Computed values

| Formula | Symmetry | Functional | Remark | E_f [eV atom⁻¹] |
|---|---|---|---|---|
| rhombohedral Au3 Nb1 Se3 Te1 | No. 160 | r2SCAN meta-GGA | - | -0.37 |
| ScTaB4 | P6/mmm | rev-vdW-DF2 | - | -0.91 |
| tetragonal O4 Si1 W1 | No. 109 | DFT (PBEsol) | - | -2.18 |
| monoclinic Ge5 Si3 Y4 | No. 5 | HSE06 hybrid DFT | - | -0.55 |
| cubic intermetallic YHfInGa | No. 216 | MACE-MPA-0 (machine-learned potential) | - | -0.27 |
| tetragonal intermetallic TaIr₂Cu | No. 123 | SevenNet-l3i5 (machine-learned potential) | - | -0.44 |
| barium monoferrite (BaFe₂S₄) | - | r2SCAN meta-GGA | - | -1.19 |
| MgHg4Se2Te3 | I-4m2 | DFT (PBEsol) | - | -0.29 |
| orthorhombic Cd2 In1 N4 P1 | No. 31 | HSE06 hybrid DFT | - | -0.08 |
| tetragonal Cu1 N2 P1 | No. 122 | r2SCAN meta-GGA | doubtful: two programs disagree under PBEsol | -0.27 |
| trigonal lanthanum aluminum silicide LaAl₂Si₂ | No. 164 | PET-OMAD-S (machine-learned potential) | - | -0.40 |
| Li4SO3H4 | Pm | DFT (PBEsol) | - | -1.36 |
| cubic strontium calcium oxide Sr₃CaO₄ | No. 221 | OFR2 | - | -2.84 |
| trigonal intermetallic Li₅Cd₄ | No. 164 | AM05 | doubtful: it includes the strain energy of another functional's geometry | -0.23 |
| hexagonal intermetallic BaAuSn | No. 194 | r2SCAN meta-GGA | - | -0.77 |
| rhombohedral molybdenum manganese silicide Mo₂Mn₃Si | No. 166 | DFT (PBEsol) | - | -0.29 |